formula, space group, case, functional, remark, result
the reaction Al(N(CH3)2)Cl2* → AlCl2* + N(CH3)2* on Al/Ir-terminated IrAl(110), -, -, harmonic transition-state theory on rev-vdW-DF2, this method missed its lab check on barriers, "log10 of the rate constant of the forward reaction in s⁻¹ at 200 °C 3.7; log10 of the rate constant of the forward reaction in s⁻¹ at 300 °C 5.3; log10 of the rate constant of the forward reaction in s⁻¹ at 400 °C 6.4; log10(k_rev/s⁻¹) at 300 °C, per site at unit coverages 8.1; common logarithm of the reaction probability per molecule striking the surface from the gas at 300 °C 0.0"
amorphous Al2O3 with 7.2 OH per nm², -, "tetrakis(dimethylamido)hafnium adsorbed on a full inhibitor layer of acetylacetone (enol) (bound by Hacac + OH* → C5H7O2* + H2O; 3.6 per nm²), 1.11 nm² cell, gas at 10 Pa", transition-state theory on optB88-vdW//r²SCAN+rVV10, not checked against measurements; one patch of a glass that a learned potential made; the slab has a lower form; with estimated vibrations, "log10 θ_eq of the intact molecule at 250 °C, neglecting reactions -10.3"
the Σ5 (430)/(100)[001] asymmetric tilt grain boundary in fcc Au, -, -, r2SCAN, -, closest Au-Au approach 2.69 Å
monoclinic ordered Ga0.125Al0.875N, Cm, "Ta in an interstitial position, alloy with ordered site occupancies, growth conditions best suited to forming the defect, μ_Ta − μ_Ta(elemental) = -1.4 eV", r²SCAN with HSE06 band edges, a lower state may be missing; not checked against measurements, formation energy in the +2 charge state with the Fermi level at the valence band maximum 5.78 eV; formation energy in the +1 charge state with the Fermi level at the valence band maximum 8.71 eV; formation energy in the -2 charge state with the Fermi level at the valence band maximum 21.85 eV; formation energy in the -3 charge state with the Fermi level at the valence band maximum 27.45 eV